Calculated properties

At the r2SCANh level, B3AlNAsP2 [Pm] shows an energy relative to the composition-weighted average of B3AlNP3 and B3AlNAs3 in their Amm2 forms of 23.15 meV atom⁻¹.